Calculated properties

## chromium(III) telluride (space group P-31c, trigonal)
r2SCAN+DMFT at 600 K with a fixed double counting results
remark: sensitive to the assumed scattering
paramagnetic-state power factor at 600 K from dynamical mean-field theory: 0.4 μW/(cm K²)

## CsCr2Se4 (space group P2/m, monoclinic)
r2SCAN+DMFT at 600 K with a fixed double counting results
remark: sensitive to the assumed scattering
paramagnetic-state power factor at 600 K from dynamical mean-field theory: 2.7 μW/(cm K²)

## L12 Ni3Ge (space group Pm-3m, cubic), double counting: fixed, bands: r2scan, kelvin: 600
r2SCAN+DMFT at 600 K with a fixed double counting results
remark: with mostly assumed scattering
paramagnetic-state power factor at 600 K from dynamical mean-field theory: 43.3 μW/(cm K²)

## NiCrTe4 (space group C2/m, monoclinic)
r2SCAN+DMFT at 600 K with a fixed double counting results
remark: with mostly assumed scattering
paramagnetic-state power factor at 600 K from dynamical mean-field theory: 0.0 μW/(cm K²)
electronic thermal conductivity κ_e in the paramagnetic state at 600 K from DMFT: 16.7 W/mK

## CoRu3 (space group Pm-3m, cubic)
r2SCAN+DMFT at 600 K with a fixed double counting results
remark: with mostly assumed scattering
paramagnetic-state power factor at 600 K from dynamical mean-field theory: 0.1 μW/(cm K²)
electronic thermal conductivity κ_e in the paramagnetic state at 600 K from DMFT: 138.0 W/mK

## TiMn2 (space group P63/mmc, hexagonal)
r2SCAN+DMFT at 600 K with a fixed double counting results
remark: with mostly assumed scattering
paramagnetic-state power factor at 600 K from dynamical mean-field theory: 0.0 μW/(cm K²)
electronic thermal conductivity κ_e in the paramagnetic state at 600 K from DMFT: 16.2 W/mK

## NdCoGe (space group P4/nmm, tetragonal)
r2SCAN+DMFT at 600 K with a fixed double counting results
remark: with mostly assumed scattering
paramagnetic-state power factor at 600 K from dynamical mean-field theory: 0.0 μW/(cm K²)

## CuRuO4 (space group Cmmm, orthorhombic), double counting: following, bands: r2scan, kelvin: 600
r2SCAN+DMFT at 600 K results
remark: with mostly assumed scattering
paramagnetic-state power factor at 600 K from dynamical mean-field theory: 0.1 μW/(cm K²)
electronic thermal conductivity κ_e in the paramagnetic state at 600 K from DMFT: 18.2 W/mK

## Co6Al5Si (space group Cmmm, orthorhombic)
r2SCAN+DMFT at 600 K with a fixed double counting results
remark: with mostly assumed scattering
paramagnetic-state power factor at 600 K from dynamical mean-field theory: 0.1 μW/(cm K²)
electronic thermal conductivity κ_e in the paramagnetic state at 600 K from DMFT: 39.7 W/mK

## VCo4Zn3 (space group P4/mmm, tetragonal), double counting: fixed, bands: r2scan, kelvin: 600
r2SCAN+DMFT at 600 K with a fixed double counting results
remark: with mostly assumed scattering
paramagnetic-state power factor at 600 K from dynamical mean-field theory: 0.1 μW/(cm K²)
electronic thermal conductivity κ_e in the paramagnetic state at 600 K from DMFT: 19.6 W/mK

## Fe2Al3Si (space group Fd-3m, cubic)
r2SCAN+DMFT at 600 K with a fixed double counting results
remark: with mostly assumed scattering
paramagnetic-state power factor at 600 K from dynamical mean-field theory: 0.0 μW/(cm K²)
electronic thermal conductivity κ_e in the paramagnetic state at 600 K from DMFT: 15.5 W/mK

## CaMnSb2 (space group P4/nmm, tetragonal)
r2SCAN+DMFT at 600 K with a fixed double counting results
remark: with mostly assumed scattering
paramagnetic-state power factor at 600 K from dynamical mean-field theory: 0.0 μW/(cm K²)
electronic thermal conductivity κ_e in the paramagnetic state at 600 K from DMFT: 31.4 W/mK